Computed values

HSE06 on r²SCAN geometries run on a-InGaZnO4 (cooling rate 3 K/ps), O atom (bonded to 1 Ga and 3 Zn at 1.90 to 2.07 Å), defect-free quenched configuration #2 (remark: such values missed their lab check; a learned potential made the glass) finished: ¹⁷O C_Q = 3.24 MHz